{"compound": "SrCu2O3", "space_group": "Cmmm, #65", "method": "DFT-HSE06", "theoretical least direct gap [eV]": 3.53}
{"compound": "La2Pd3Zn5", "space_group": "Ibam, #72", "method": "DFT-r2SCAN", "states at the Fermi level per eV per atom of its element (La 5d)": 0.86, "states at the Fermi level per eV per atom of its element (La 4f)": 0.11, "states at the Fermi level per eV per atom of its element (Pd 4d)": 0.13, "states at the Fermi level per eV per atom of its element (Zn 3d)": 0.007}
{"compound": "Ba5Sr", "space_group": "Cmmm, #65", "method": "DFT-r2SCAN", "electrons per atom (filled shells, Ba 5p)": 6.0, "band centre from the Fermi level (filled shells, Ba 5p) [eV]": -14.70}
{"compound": "Pd8AuP2", "space_group": "C2/m, #12", "method": "DFT-r2SCAN", "resistivity times mean free path along worst axis [×10⁻¹⁶ Ω m²]": 17.4}
{"compound": "C2HK5N4", "space_group": "P4/ncc, #130", "method": "r2SCAN+rVV10", "electron density of states mass [m_e]": 6.7, "effective density of conduction states at 300 K [per cm³]": 4.4e+20, "distance to the next conduction band [eV]": 0.00, "hole mass [m_e]": 5.9, "hole density of states mass [m_e]": 8.6, "effective density of valence states at 300 K [per cm³]": 6.3e+20}
{"compound": "RbBaZnF6", "space_group": "Imma", "method": "DFT-r2SCAN", "formation energy [eV per atom]": -2.94}
{"compound": "PdSnAs", "space_group": "F-43m, #216", "method": "DFT-r2SCAN", "volume [Å³ per atom]": 21.0}
{"compound": "C20H28CoNa2O26", "space_group": "P-1, #2", "method": "r2SCAN+U+rVV10", "mean Bader charge (Na) [e]": 0.91, "mean Bader charge (Co) [e]": 1.49, "mean Bader charge (H) [e]": 0.57, "mean Bader charge (C) [e]": 0.68, "mean Bader charge (O) [e]": -1.26}
{"compound": "CdP2O6", "space_group": "P212121", "method": "DFT-HSE06", "theoretical band gap [eV]": 5.79}
{"compound": "BaAs", "space_group": "Immm, #71", "method": "r2SCAN+rVV10", "distance to the next valence band [eV]": 0.64}
{"compound": "Cs2KAu3Bi2", "space_group": "R-3m, #166", "method": "r2SCAN+rVV10 shifted to the HSE06 gap", "theoretical onset above band gap [eV]": 0.36, "onset of direct absorption at 10 per μm [eV]": 1.91, "direct absorption at 589 nm [per μm]": 21, "efficiency of an ideal solar cell 0.5 μm thick by direct absorption [%]": 19.7}
{"compound": "AgAl11O17", "space_group": "Ama2", "method": "DFT-r2SCAN", "mean Bader charge (Ag) [e]": 0.74, "mean Bader charge (Al) [e]": 2.58, "mean Bader charge (O) [e]": -1.71}
{"compound": "BaZn2V2O8", "space_group": "R-3", "method": "DFT-r2SCAN", "distance to the next valence band [eV]": 0.45}
{"compound": "ZrTi2Ge", "space_group": "Cmcm", "method": "DFT-r2SCAN", "resistivity times mean free path along worst axis [×10⁻¹⁶ Ω m²]": 59.0}
{"compound": "Nb12RhSn3", "space_group": "Pmmm, #47", "method": "DFT-r2SCAN", "electrons per atom (filled shells, Sn 5p)": 2.8, "band centre from the Fermi level (filled shells, Sn 5p) [eV]": -3.37}
{"compound": "crawfordite (Na3Sr(CO3)(PO4))", "method": "DFT-HSE06", "theoretical band gap [eV]": 6.26}